DFT results

crystal	symmetry	functional	remark	result
Mn3Al	Fm-3m, No. 225	LDA	not the ground state	net spin moment 0.0 Bohr magnetons per atom
In5NP3As	Imm2, No. 44	PET-OMat-S (machine-learned potential)	-	GH 32.25 GPa; VRH-averaged elastic modulus E 82.62 GPa; Voigt-Reuss-Hill Poisson ratio ν_VRH 0.281; Vickers hardness (empirical model) 4.871 GPa; polycrystalline P-wave velocity 4.551 km/s; transverse sound velocity vt of the polycrystalline aggregate 2.512 km/s